We ran r2SCAN meta-GGA on a neutral In interstitial in In4Al3PAs6 (space group R3m) (42-atom cell, from the pure elements) and found that its defect formation energy is 3.60 eV.